DFT results

formula, space group, theory, remark, magnetization M [μ_B/atom]
potassium hexafluoroniobate (KNbF6), Fm-3m, r2SCAN, -, 0.00
α-samarium, -, optB86b-vdW, 4f moments left out, 0.00
potassium sodium beryllium nitride KNaBe2N2, Aea2, PBE, -, 0.00
PaO2F, Cmcm, r2SCAN+rVV10, -, 0.00
zinc gallium hafnium nitride Zn2GaHf2N5, R3m, r2SCAN+rVV10, -, 0.00
strontium scandium thorium oxide SrSc2ThO6, P4/mmm, r2SCAN, -, 0.00
CsCl-type CaHg, Pm-3m, PBE, -, 0.00
barium palladium sulfide BaPdS2, Cmcm, r2SCAN, -, 0.00
Cr2O3F, Pmc2_1, PBE+U, -, 0.83
Hg(CN)2, I-42d, r2SCAN+D4, -, 0.00
TaO(BO3), Pmn21, r2SCAN, -, 0.00
Os, P63/mmc, r2SCAN, -, 0.00
vanadium tungsten nitride VWN2, P6_3/mmc, r2SCAN, -, 0.00
vanadium(III) phosphate (VPO4), Pmn2_1, r2SCAN+rVV10, -, 0.33
MgCd2S3, P-3m1, r2SCAN+rVV10, -, 0.00
Rb3Mn2As2F13, C2/m, r2SCAN+U, -, 0.00
CsCl-type LiPb, -, r2SCAN, -, 0.00
neptunium rhodium arsenide NpRh2As2, P4/nmm, PBE, -, 0.00
cadmium manganese iron sulfide Cd2Mn5Fe2S10, P1, r2SCAN+rVV10, -, 0.79
GaAlSi2O6, P1, r2SCAN, -, 0.00
copper germanate (CuGeO3), Cc, rev-vdW-DF2, -, 0.00
Hf-Re compound HfRe2, P6_3/mmc, r2SCAN, -, 0.00
Li5BrF4, I4/m, r2SCAN0, -, 0.00
lead hydroxyiodide (Pb(OH)I), P3m1, r2SCAN+rVV10, -, 0.00